## amorphous InGaZnO₄ (a-InGaZnO₄), O atom (bonded to 2 In and 1 Ga; 2.89 Å from the defect) at an O vacancy holding one H (charge +1; as H on metal; the missing O was bonded to 2 Ga and 1 Zn; nearest metals Ga at 1.8 Å, Zn at 2.0 Å, Ga at 2.8 Å, In at 2.9 Å and In at 3.4 Å)
HSE06 on r2SCAN geometries results
remark: such values missed their lab check; a learned potential made the glass; includes a lasting rearrangement of the glass
¹⁷O C_Q: -5.42 MHz